We ran HSE06 on r²SCAN geometries on an O atom (bonded to 4 Zn; 3.73 Å from the defect) at interstitial H (charge -1; as a hydroxyl; nearest metals Zn at 2.5 Å, Zn at 2.5 Å, Zn at 2.5 Å, Zn at 2.6 Å and Zn at 3.1 Å) in amorphous In-Zn oxide (In:Zn = 1:5) (remark: such values missed their lab check; a learned potential made the glass; it may ionize in a larger cell; metals trap two of the electrons, and in HSE06 such forms are almost never as stable as charge +1) and found that its nuclear quadrupole coupling constant C_Q of ¹⁷O is 3.14 MHz.
We ran HSE06 on r²SCAN geometries on an O atom (bonded to 2 Ga and 1 Zn; 3.55 Å from the defect) at interstitial H (charge -1; as a hydroxyl; nearest metals Ga at 2.4 Å, Ga at 2.6 Å, Zn at 2.7 Å, Ga at 2.8 Å and Ga at 2.8 Å) in amorphous ternary oxide containing gallium and zinc in a mole ratio of 1 to 1 (remark: such values missed their lab check; a learned potential made the glass; metals trap two of the electrons) and found that its nuclear quadrupole coupling constant C_Q of ¹⁷O is 6.04 MHz.
When an O atom (bonded to 3 Ga at 1.84 to 1.94 Å) in amorphous Ga-Zn oxide (Ga:Zn = 5:1) (defect-free, quenched sample 5) is calculated with r²SCAN with semicore states (remark: such values missed their lab check; a learned potential made the glass), the nuclear quadrupole coupling constant C_Q of ¹⁷O is 5.44 MHz.
We ran r²SCAN on an O atom (bonded to 2 In and 2 Ga; 2.43 Å from the defect) at interstitial H (charge +1; as a hydroxyl; nearest metals In at 2.5 Å, In at 2.6 Å, In at 2.8 Å, Ga at 2.8 Å and In at 3.1 Å) in amorphous ternary oxide containing indium and gallium in a mole ratio of 2 to 1 (remark: such values missed their lab check; a learned potential made the glass) and found that its nuclear quadrupole coupling constant C_Q of ¹⁷O is -2.27 MHz and its quadrupolar asymmetry is 0.43.
When an O atom (of a hydroxyl; neighbours Ga at 2.00 Å (which has 5 O), Zn at 2.00 Å (4 O), Zn at 2.12 Å (4 O); H at 0.981 Å; 0.98 Å from the defect) at interstitial H (charge -1; as a hydroxyl; nearest metals Zn at 2.4 Å, Ga at 2.5 Å, Zn at 2.6 Å, Ga at 2.6 Å and In at 3.1 Å) in amorphous InGaZnO_x (In/Ga/Zn molar ratio 1/4/1) is calculated with r²SCAN (remark: such values missed their lab check; a learned potential made the glass; metals trap two of the electrons, and in HSE06 such forms are almost never as stable as charge +1; includes a lasting rearrangement of the glass), the nuclear quadrupole coupling constant C_Q of ¹⁷O is -4.45 MHz and the quadrupolar asymmetry is 0.52.
We ran r²SCAN with semicore states on an O atom (bonded to 2 In and 1 Zn at 1.92 to 2.22 Å) in amorphous InGaZnO_x (In/Ga/Zn molar ratio 3/1/1) (defect-free quenched configuration #5) (remark: such values missed their lab check; a learned potential made the glass) and found that its nuclear quadrupole coupling constant C_Q of ¹⁷O is 5.44 MHz.
When an O atom (bonded to 4 In at 2.16 to 2.36 Å) in amorphous In2O3 (defect-free, quenched sample 6) is calculated with r²SCAN with semicore states (remark: such values missed their lab check; a learned potential made the glass), the nuclear quadrupole coupling constant C_Q of ¹⁷O is -2.76 MHz.
When an O atom (bonded to 2 In and 1 Ga; 2.85 Å from the defect) at interstitial H (charge +1; as a hydroxyl; nearest metals Ga at 2.5 Å, In at 2.6 Å, In at 2.7 Å, In at 2.8 Å and In at 2.8 Å) in amorphous InGaZnO_x (In/Ga/Zn molar ratio 3/2/1) is calculated with LAK on r²SCAN geometries (remark: such values missed their lab check; a learned potential made the glass), the nuclear quadrupole coupling constant C_Q of ¹⁷O is -2.59 MHz.
We ran r²SCAN on an O atom (bonded to 4 Zn; 3.25 Å from the defect) at an O vacancy (charge 0; the missing O was bonded to 4 Zn; nearest metals Zn at 1.7 Å, Zn at 1.8 Å, Zn at 2.0 Å, Zn at 3.1 Å and Zn at 3.3 Å) in amorphous ternary oxide containing gallium and zinc in a mole ratio of 1 to 2 (remark: such values missed their lab check; a learned potential made the glass) and found that its nuclear quadrupole coupling constant C_Q of ¹⁷O is -1.42 MHz and its quadrupolar asymmetry is 0.79.
We ran LAK on r²SCAN geometries on an O atom (bonded to 3 In and 1 Zn at 2.06 to 2.22 Å) in amorphous ternary oxide containing indium and zinc in a mole ratio of 1 to 1 (defect-free quenched configuration #6) (remark: such values missed their lab check; a learned potential made the glass) and found that its nuclear quadrupole coupling constant C_Q of ¹⁷O is -1.34 MHz.
We ran HSE06 on r²SCAN geometries on an O atom (bonded to 1 Ga and 3 Zn; 2.54 Å from the defect) at an O vacancy (charge 0; the missing O was bonded to 3 Ga; nearest metals Ga at 1.6 Å, Ga at 2.5 Å, Zn at 2.6 Å, Ga at 2.6 Å and Ga at 3.3 Å) in amorphous InGaZnO_x (In/Ga/Zn molar ratio 1/3/2) (remark: such values missed their lab check; a learned potential made the glass) and found that its nuclear quadrupole coupling constant C_Q of ¹⁷O is -3.99 MHz.
We ran LAK on r²SCAN geometries on an O atom (bonded to 1 In, 1 Ga and 1 Zn; 3.42 Å from the defect) at an O vacancy holding one H (charge +1; as H on metal; the missing O was bonded to 1 In and 3 Zn; nearest metals Zn at 1.9 Å, Zn at 2.3 Å, Zn at 2.5 Å, In at 2.8 Å and Zn at 3.8 Å) in amorphous InGaZnO_x (In/Ga/Zn molar ratio 2/1/2) (remark: such values missed their lab check; a learned potential made the glass) and found that its nuclear quadrupole coupling constant C_Q of ¹⁷O is 4.92 MHz.
We ran r²SCAN on an O atom (bonded to 3 In and 1 Zn; 2.82 Å from the defect) at an O vacancy holding one H (charge -1; as H on metal; the missing O was bonded to 3 In; nearest metals In at 1.9 Å, In at 2.0 Å, In at 2.7 Å, Zn at 3.0 Å and Zn at 3.1 Å) in amorphous ternary oxide containing indium and zinc in a mole ratio of 2 to 1 (remark: such values missed their lab check; a learned potential made the glass; it may ionize in a larger cell; metals trap two of the electrons, and in HSE06 such forms are almost never as stable as charge +1) and found that its nuclear quadrupole coupling constant C_Q of ¹⁷O is 2.16 MHz and its quadrupolar asymmetry is 0.54.
We ran LAK on r²SCAN geometries on an O atom (bonded to 4 In at 2.11 to 2.31 Å) in amorphous InGaZnO_x (In/Ga/Zn molar ratio 10/1/1) (defect-free quenched configuration #6) (remark: such values missed their lab check; a learned potential made the glass) and found that its nuclear quadrupole coupling constant C_Q of ¹⁷O is -2.03 MHz.
We ran LAK on r²SCAN geometries on an O atom (of a hydroxyl; neighbours Ga at 1.84 Å (which has 4 O), In at 2.10 Å (6 O); H at 0.987 Å; 0.99 Å from the defect) at interstitial H (charge -1; as a hydroxyl; nearest metals Ga at 2.2 Å, In at 2.6 Å, Ga at 2.8 Å, Ga at 2.8 Å and Ga at 3.1 Å) in amorphous ternary oxide containing indium and gallium in a mole ratio of 1 to 5 (remark: such values missed their lab check; a learned potential made the glass; metals trap two of the electrons, and in HSE06 such forms are almost never as stable as charge +1; includes a lasting rearrangement of the glass) and found that its nuclear quadrupole coupling constant C_Q of ¹⁷O is 5.54 MHz and its quadrupolar asymmetry is 0.85.
We ran HSE06 on r²SCAN geometries on an O atom (bonded to 2 In and 1 Ga; 3.03 Å from the defect) at interstitial H (charge -1; as H on metal; nearest metals Ga at 1.6 Å, In at 2.5 Å, Ga at 2.7 Å, Ga at 2.8 Å and In at 3.5 Å) in amorphous ternary oxide containing indium and gallium in a mole ratio of 1 to 2 (remark: such values missed their lab check; a learned potential made the glass; usually not the lowest form at this charge; includes a lasting rearrangement of the glass) and found that its nuclear quadrupole coupling constant C_Q of ¹⁷O is 4.19 MHz.